Calculated properties

Co2Ge (Pnma), biaxial ε_∥ = -1%, (010) plane / vdW-DF2 / density of electronic states g(E) within roughly 0.4 eV on either side of the Fermi level 0.968 states/eV per atom / spin polarization ratio near the Fermi energy -22.45 % / largest local spin magnetic moment μ_spin 0.647 μ_B
TiMo3Co8 (P-4m2) / DFT (PBE) / density of electronic states g(E) within roughly 0.4 eV on either side of the Fermi level 1.593 states/eV per atom / spin polarization ratio near the Fermi energy -12.63 % / largest local spin magnetic moment μ_spin 0.561 μ_B